Simulation summary

Formula; Symmetry; System; Theory; Remark; Result
ZnInGaO4; R3m; Re_Ga center; DD-RSH-CAM; -; "distance between Re and its nearest neighbor O in the +1 charge state 1.91 Å; off-center displacement of Re (charge state +1) 0.13 Å; distance between Re and its nearest neighbor O in the 0 charge state 2.00 Å; off-center displacement of Re (charge state 0) 0.25 Å"
hexagonal La2O3; P-3m1; Re on La's site; r²SCAN; -; "distance between Re and its nearest neighbor O in the -4 charge state 2.02 Å; off-center displacement of Re (charge state -4) 0.98 Å"
ZrO2; Pca21; Re on Zr's site; DD-RSH-CAM; -; "distance between Re and its nearest neighbor O in the +3 charge state 1.72 Å; off-center displacement of Re (charge state +3) 0.27 Å; distance between Re and its nearest neighbor O in the +1 charge state 1.93 Å; off-center displacement of Re (charge state +1) 0.06 Å; distance between Re and its nearest neighbor O in the 0 charge state 1.98 Å; off-center displacement of Re (charge state 0) 0.29 Å"
wurtzite ZnO; P63mc; Re on Zn's site; DD-RSH-CAM; this charge state isn't settled; "distance between Re and its nearest neighbor O in the +2 charge state 1.85 Å; off-center displacement of Re (charge state +2) 0.34 Å"